Calculated properties

Q: What does ωB97X-D3(BJ) give for the reactant-side complex (gas-phase ligand exchange, HfH2I2 + SiH4 → HfH3I + SiH3I) (in the singlet electronic state)?
A: The r(Si–I) for the bond made in the reaction is 4.77 Å and the Mayer bond order (MBO) of the Si–I bond created during the reaction is 0.00.

Task: estimate the ωB97X-D3(BJ) result for the gas-phase ligand-exchange TS for SiH3I + AlH3 → SiH4 + AlH2I (on the singlet potential energy surface).
Answer: interatomic distance R(Si-I) of the cleaving bond 2.73 Å, Si–I Mayer BO (bond being broken) 0.66, interatomic distance R(Al-H) of the cleaving bond 1.67 Å, Al–H Mayer BO (bond being broken) 0.46, incipient Si–H bond distance 1.71 Å and Mayer bond order of the developing silicon–hydrogen bond 0.45